Simulation summary

compound  space group  functional  position of the strongest Raman peak [cm⁻¹]
YZn₅  No. 191  r2SCAN  145